Simulation summary

hybrid DFT (HSE06) gives Ni₂Cu₁₃(010) (P1̄) (film 10.7 angstroms in thickness) a workfunction of 4.43 eV.
DFT-PBEsol predicts that the (10-10) surface of CrNi5 (P-62m) (11.0 Å film) has a workfunction of 4.83 eV.
DFT (r2SCAN) predicts that ordered ScIn₀.₈Ga₀.₂(110) (P4/mmm) (film 9.0 angstroms in thickness) has a workfunction of 3.78 eV.
hybrid DFT (HSE06) predicts that NiBi(100) (Cmcm) (film 5.5 angstroms in thickness) has a workfunction of 4.10 eV.